Computed values

1. niobium mononitride (space group No. 187), antimony-on-niobium substitution (Sb(Nb)): PBEsol on r2SCAN geometries (remark: not checked against measurements) heat of solution of antimony (references: bulk Sb and bulk Nb) 5.35 eV
2. amorphous TiSi2O6 network, one He atom, at one cell's lowest site, centred 3.2 Å from the nearest atom of the undisturbed glass, closest contact He to O 3.20 Å: r2SCAN+rVV10 (remark: not checked against measurements; a learned potential made the glass) ΔE_sol (free gas → dissolved state, negative if exothermic) -0.05 eV, zero-point energy correction to the solution energy 0.01 eV
3. single interstitial Fe atom in a-Al2O3, charge +3, Fermi level at mid-gap, mean over cells' lowest sites: HSE06 on r2SCAN geometries (remark: not checked against measurements; a learned potential made the glass; the glass settled further in some cells) solution energy referenced to the isolated Fe atom -2.16 eV
4. platinum dialuminide (space group No. 225), S trapped at a vacancy of Al, S next to 4 Pt and 6 Al, including the vacancy's formation, S taken from H2S with release of H2, removed Al referred to the pure element: PBEsol on rescaled r2SCAN geometries (remark: not checked against measurements) energy of solution ΔE_sol (ZPE not included) 1.47 eV, E_sol incl. r2SCAN ZPE 1.37 eV